Calculated properties

transition-state theory on rev-vdW-DF2//r2SCAN+rVV10 gives H2O adsorbed on a full inhibitor layer of (dimethylamino)trimethylsilane (bound by SiMe3(NMe2) + H* → SiC3H9* + C2H7N; 2.8 per nm²) on amorphous SiO2 surface with an OH density of 4.1 nm⁻² (10 Pa gas pressure, 1.45 nm² cell) (remark: r2SCAN+rVV10 missed its lab check on layers' densities and losses; one patch of a glass that a learned potential made; the slab has a lower form) a log10 of the equilibrium fractional coverage of the molecular (non-dissociated) precursor state at 250 °C, ignoring its reactions of -6.9.